Calculations on a neutral N vacancy in Ti3AlN2 in P63/mmc (48-atom cell, from the pure elements) with vdW-DF2 (remark: doubtful: it includes the strain energy of another functional's geometry) yield a defect formation enthalpy ΔHf of 3.40 eV.
With PET-OMat-S (machine-learned potential), we obtain for a neutral Se vacancy defect (Vac_Se) (site 1 of 2) in Y₂Se₃ in C2/m (30-atom cell, Y-rich) a defect formation enthalpy ΔHf of 0.63 eV.
Calculations on a neutral Co-on-Mo antisite in MoCo5 in R-3c (36-atom cell, Mo-rich) with DFT (PBEsol) yield a defect formation enthalpy ΔHf of -0.01 eV.
Calculations on a neutral O interstitial in LiOH in P4/nmm (48-atom cell, from the pure elements) with PBEsol+D3(BJ) (remark: doubtful: it includes the strain energy of another functional's geometry) yield a defect formation enthalpy ΔHf of 0.87 eV.
Calculations on a neutral Si vacancy defect (Vac_Si) (site 1 of 2) in RuNi₃Si₈ in Fmmm (24-atom cell, from the pure elements) with DFT-LDA (remark: doubtful: it includes the strain energy of another functional's geometry) yield a defect formation enthalpy ΔHf of 2.26 eV.
With DFT-LDA, we obtain for a neutral Ti-on-Hf antisite (Ti_Hf) (site 1 of 3) in Hf₅Ti₂C₇ in P-1 (42-atom cell, from the pure elements) (remark: doubtful: it includes the strain energy of another functional's geometry) a defect formation enthalpy ΔHf of 0.68 eV.
With DFT (PBEsol), we obtain for a neutral Y vacancy in NaYTl2Cl6 in R-3 (40-atom cell, from the pure elements) a defect formation enthalpy ΔHf of 9.66 eV.
With r2SCAN+rVV10, we obtain for a neutral S vacancy defect (Vac_S) (site 5 of 8) in ZrSnPt₂S₈ in P3m1 (36-atom cell, from the pure elements) a defect formation enthalpy ΔHf of 2.22 eV.
Calculations on a neutral As vacancy defect (Vac_As) in Al₄PAsSb₂ in I-4 (40-atom cell, from the pure elements) with HSE06 hybrid DFT (remark: doubtful: it includes the strain energy of another functional's geometry) yield a defect formation enthalpy ΔHf of 4.20 eV.
Calculations on a neutral Ga-on-P antisite (Ga_P) (site 2 of 3) in InGa₅P₆ in P-4m2 (24-atom cell, from the pure elements) with r2SCAN meta-GGA yield a defect formation enthalpy ΔHf of 2.26 eV.
With r2SCAN+D3(BJ)-ATM, we obtain for a neutral Cu-on-S antisite (Cu_S) in Cu₂ZnGeS₂Se₂ in Fmm2 (40-atom cell, from the pure elements) (remark: doubtful: it includes the strain energy of another functional's geometry) a defect formation enthalpy ΔHf of 3.42 eV.
Calculations on a neutral Au vacancy in NaAuSe2 in P21/c (32-atom cell, from the pure elements) with r2SCAN+D3(BJ) (remark: doubtful: it includes the strain energy of another functional's geometry) yield a defect formation enthalpy ΔHf of 2.08 eV.
With r2SCAN meta-GGA, we obtain for a neutral Li vacancy defect (Vac_Li) in LiIr₂AgO₆ in R3 (40-atom cell, from the pure elements) (remark: doubtful: it includes the strain energy of another functional's geometry) a defect formation enthalpy ΔHf of 4.05 eV.
With HSE06 hybrid DFT, we obtain for a neutral Te-on-Se antisite in Zn2SeTe in P3m1 (36-atom cell, from the pure elements) a defect formation enthalpy ΔHf of 0.44 eV.
Calculations on a neutral Ge-on-Nb antisite (Ge_Nb) in NbPtGe in P-6m2 (36-atom cell, from the pure elements) with r2SCAN meta-GGA yield a defect formation enthalpy ΔHf of 1.86 eV.
With LAK, we obtain for a neutral C-on-Ge antisite (C_Ge) (1-fold site) in ordered Ge₀.₇₅Si₀.₂₅C in Pm (32-atom cell, from the pure elements) (remark: doubtful: it includes the strain energy of another functional's geometry) a defect formation enthalpy ΔHf of 0.52 eV.
Calculations on a neutral Be vacancy defect (Vac_Be) (10-fold site) in Be₁₇Hf₂ in R-3m (38-atom cell, Be-rich) with HSE06 hybrid DFT (remark: doubtful: it includes the strain energy of another functional's geometry) yield a defect formation enthalpy ΔHf of 2.08 eV.
Calculations on neutral C in an interstitial position (Cᵢ) in Mn₂PtNi₉ in Cmmm (24-atom cell, from the pure elements) with SevenNet-l3i5 (machine-learned potential) yield a defect formation enthalpy ΔHf of 0.55 eV.
With HSE06 hybrid DFT, we obtain for a neutral Pd vacancy defect (Vac_Pd) (site 4 of 6) in Pd₉GaSn₂ in I4mm (24-atom cell, from the pure elements) (remark: doubtful: it includes the strain energy of another functional's geometry) a defect formation enthalpy ΔHf of 1.18 eV.
With DFT (PBEsol), we obtain for a neutral Co vacancy defect (Vac_Co) in SrCo₃B₂ in P6/mmm (36-atom cell, from the pure elements) a defect formation enthalpy ΔHf of 2.24 eV.
Calculations on a neutral Sb-on-As antisite (Sb_As) (site 3 of 4) in Ga₂AlAs₂Sb in Pm (24-atom cell, from the pure elements) with r2SCAN meta-GGA yield a defect formation enthalpy ΔHf of 0.59 eV.
Calculations on a neutral As-on-Cd antisite (As_Cd) in Cs₂SrCdAs₂ in P-4m2 (48-atom cell, from the pure elements) with PET-OMat-S (machine-learned potential) yield a defect formation enthalpy ΔHf of 1.07 eV.
Calculations on a neutral Na vacancy defect (Vac_Na) in NaMg₂AlS₄ in I-42m (64-atom cell, from the pure elements) with PET-OMat-S (machine-learned potential) yield a defect formation enthalpy ΔHf of 2.34 eV.
Calculations on a neutral C-on-N antisite (site 1 of 4) in Zr3Nb2CN4 in Cm (30-atom cell, from the pure elements) with r2SCAN meta-GGA yield a defect formation enthalpy ΔHf of 1.19 eV.